GGA-PBE gives Ga incorporated on the Si sublattice (Ga_Si) (next to 1 Ge and 3 Si) in Si₂CGe [P3m1, #156] (5.56% Ga substitution) a density of states within about 0.4 eV of the Fermi energy of 0.155 states/eV per atom. rev-vdW-DF2 predicts that Ta₂Ti₂Si₃Ge [Pm, #6] has a density of states within about 0.4 eV of the Fermi energy of 0.575 states/eV per atom. GGA-PBEsol predicts that P incorporated on the O sublattice (P_O) in rutile-type IrO₂ (on 1 of 16 sublattice sites) has a density of states within about 0.4 eV of the Fermi energy of 0.456 states/eV per atom. LDA predicts that a neutral Al vacancy in NiAl [R-3m] (under +1.6% of biaxial strain in the (0001) plane ({111} on the underlying cubic axes), 32-atom cell) has a density of states within about 0.4 eV of the Fermi energy of 0.542 states/eV per atom.